DFT results

| Compound | Symmetry | Method | Result |
|---|---|---|---|
| C12H14ClN5O4 | P-1 | r²SCAN+rVV10 | nearest neighbours (H–N) 1.01 Å; nearest neighbours (C–H) 1.08 Å; nearest neighbours (C–O) 1.21 Å; nearest neighbours (C–N) 1.31 Å; nearest neighbours (C–Cl) 1.73 Å |
| Ba5Sn2 | Ibam | r2SCAN | nearest neighbours (Ba–Sn) 3.58 Å; nearest neighbours (Ba–Ba) 3.86 Å |